Calculated properties

When Nb substituting for Mg in magnesia (MgO) is calculated with r2SCAN (remark: the spin is unsure), the number of unpaired electrons in the +3 charge state is 0.0, the number of unpaired electrons in the +2 charge state is 1, the number of unpaired electrons in the +1 charge state is 2, the number of unpaired electrons in the 0 charge state is 3, the local magnetic moment on the Nb atom in charge state +2, within its PAW sphere is 0.76 μB and the local magnetic moment on the Nb atom in charge state +1, within its PAW sphere is 1.48 μB. We ran r2SCAN ΔSCF on an O atom (neighbours Zn at 2.07 Å (which has 5 O), In at 2.10 Å (4 O), In at 2.21 Å (5 O), In at 2.22 Å (5 O); 3.75 Å from the defect) at interstitial H (charge -1; as H on metal; nearest metals In at 1.9 Å, In at 1.9 Å, Zn at 2.8 Å, Zn at 2.9 Å and In at 3.1 Å) in a-InZnO (In:Zn = 5:1) (remark: not checked against measurements; a learned potential made the glass; usually not the lowest form at this charge; includes a lasting rearrangement of the glass; without the cell's charged background, about 0.2 eV higher per unit of positive charge) and found that its O 1s BE shift vs. mean O BE of the defect-free film is -0.22 eV.